First-principles data

| Crystal | System | Theory | Remark | Result |
|---|---|---|---|---|
| Co substituting for Ru at the metastable form of the coincidence interface of RuAl(110) with O-terminated α-quartz SiO2(0001) | solute coverage 1 atom per 1.26 nm², 10:6 coincidence cell, 0° rotation, SiO2 strained 1.1% and -1% | r2SCAN | not checked against measurements; an idealized interface, with no sites tried inside the SiO2; the partner has distorted; the clean interface may be only metastable; the host has moments that may be an artifact; the interface was relaxed in a higher electronic state; the conductor would break within itself first; the fracture surfaces are metastable; the bare oxygen-rich face may have a lower form | free-surface segregation energy from a substitutional site in bulk RuAl (negative if bound) (solute on the RuAl fracture surface) -0.85 eV |
| substitutional S on Ru sites at the RuAl(110)/TaN(0001) interface (WC-type TaN, Ta-terminated) | solute coverage 1 atom per 1.51 nm², 6:10 coincidence cell, 24.7° rotation, TaN strained 1.6% and -0.5% | r2SCAN | not checked against measurements; an idealized interface, with no sites tried inside the TaN; the host has moments that may be an artifact; the conductor would break within itself first | free-surface segregation energy from a substitutional site in bulk RuAl (negative if bound) (solute on the RuAl fracture surface) -2.82 eV |
| chlorine on Ru sites in the RuAl(110) / Si-terminated 3C-SiC(111) coincidence interface | solute coverage 1 atom per 1.64 nm², 13:20 coincidence cell, 16.1° rotation, SiC strained 0.8% and -1.3% | r2SCAN | not checked against measurements; an idealized interface, with no sites tried inside the SiC; the host has moments that may be an artifact; includes a transfer of charge that parted faces wouldn't have | free-surface segregation energy from a substitutional site in bulk RuAl (negative if bound) (solute on the SiC fracture surface) -5.45 eV |
| Ru on the Al site at the coincidence interface between RuAl(110) and N-terminated TiN(111) | one antisite atom per 1.64 nm², 13:21 coincidence of surface cells, 11.3° rotation, TiN strained by 1.7% and -1.2% | r2SCAN | not checked against measurements; an idealized interface, with no sites tried inside the TiN; the host has moments that may be an artifact | free-surface segregation energy from a substitutional site in bulk RuAl (negative if bound) (antisite atom on the RuAl fracture surface) -0.09 eV |